| formula | space group | system | method | remark | integrated spin magnetization in the atom's Voronoi volume [electrons] |
|---|---|---|---|---|---|
| HfZrO4 | Pc | La on Zr's site next to Si on Hf's site, polar orthorhombic phase, Hf and Zr in alternate (001) planes, charge 0, spin 1/2, about C1 symmetry, nucleus: Si with 4 O at 1.66 to 1.70 Å, part of the defect, 2.81 Å from the atom with the most spin | PBEsol on HSE06 geometries | a lower, rearranged state exists | -0.001 |